We ran DFT-r2SCAN on the (110) surface of YFe4Al8 (I4/mmm) (ending in 2 Al over 2 Al and 2 Fe) and found that its work function Φ is 4.06 eV.
We ran DFT-r2SCAN on the C14 MoBe2 (0001) surface (outermost layer Mo, subsurface Be) and found that its work function Φ is 4.08 eV.
We ran DFT-r2SCAN on the C3 Er2 Mo2 (1 0 0) surface (C2/m, #12) (outermost layer Er, subsurface Mo) and found that its work function Φ is 3.98 eV.
We ran DFT-r2SCAN on the Ir1 Pt1 Si4 Y2 (0 0 1) surface (Amm2, #38) (outermost layer Pt, subsurface 2 Si) and found that its work function Φ is 4.79 eV.
When the (10-11) surface of Sc2Fe3Al (P63/mmc) (ending in ScFe over Sc) is calculated with DFT-r2SCAN, the work function Φ is 3.14 eV.
When the Ni1 Sc1 Sn1 (11-20) surface (P-62m, #189) (outermost layer Sc, subsurface 3 Ni) is calculated with DFT-r2SCAN, the work function Φ is 3.78 eV.
We ran DFT-r2SCAN on the Ti1 W1 (0 1 1) surface (Amm2, #38) (outermost layer half a layer of Ti, subsurface Ti and 2 W) and found that its work function Φ is 3.35 eV.
When the Nb1 Pt1 (1 0 1) surface (Pmma, #51) (outermost layer Nb, subsurface Pt) is calculated with DFT-r2SCAN, the work function Φ is 4.12 eV.